DFT results

1. CrFe2Ni9 (P4/mmm): HISS density of states within about 0.4 eV of the Fermi energy 0.184 states/eV per atom, spin polarization ratio near the Fermi energy 41.14 %, maximum site-projected spin moment 3.539 μ_B
2. monoclinic Sc2CoNiZn2 (C2/m): PET-OMat-S (machine-learned potential) energy difference ΔE with respect to the Pmma ordered configuration -4.039 meV/atom